First-principles data

| Formula | Symmetry | Case | Method | Result |
|---|---|---|---|---|
| CdZn3S3Se | P3m1 | +3% biaxial strain in the (0001) plane | Stillinger-Weber (force field) | volume per atom 22.6 A^3/atom |
| Sr2CoVO6 | Cm | - | PBE+U | maximum local spin moment 3.030 μ_B |